When NaCaAs (space group F-43m, No. 216) (temperature: 300, mass of: As, mass: 209.0) is calculated with Boltzmann equation in r2SCAN, with As's mass set to 209, the average lattice thermal conductivity at 300 K (BTE, r2SCAN) with the atomic mass of one element changed is 6.09 W/m-K, the largest eigenvalue of κ_lat (r2SCAN, phonon BTE, T = 300 K, one element's mass altered) is 6.09 W/m-K, the lattice thermal conductivity along the least conductive direction at 300 K (BTE, r2SCAN, one element's atomic mass modified) is 6.09 W/m-K, the κ_lat anisotropy ratio (max/min) at 300 K from the r2SCAN phonon BTE with mass substitution on a single element is 1.00, the isotopically pure average lattice thermal conductivity at 300 K (r2SCAN, BTE, one element's mass changed) is 6.11 W/m-K and the average phonon linewidth-to-frequency ratio at 300 K from the r2SCAN Boltzmann transport equation with the mass of one element modified is 1.9 %.
When GaZrS3 (space group P3m1) (temperature: 300, mass of: Ga, mass: 45.6) is calculated with Boltzmann equation in r2SCAN+rVV10, with Ga's mass set to 45.6, the average lattice thermal conductivity at 300 K (BTE, r2SCAN) with the atomic mass of one element changed is 14.89 W/m-K, the largest eigenvalue of κ_lat (r2SCAN, phonon BTE, T = 300 K, one element's mass altered) is 21.90 W/m-K, the lattice thermal conductivity along the least conductive direction at 300 K (BTE, r2SCAN, one element's atomic mass modified) is 0.86 W/m-K, the κ_lat anisotropy ratio (max/min) at 300 K from the r2SCAN phonon BTE with mass substitution on a single element is 25.35, the isotopically pure average lattice thermal conductivity at 300 K (r2SCAN, BTE, one element's mass changed) is 15.44 W/m-K and the average phonon linewidth-to-frequency ratio at 300 K from the r2SCAN Boltzmann transport equation with the mass of one element modified is 2.4 %.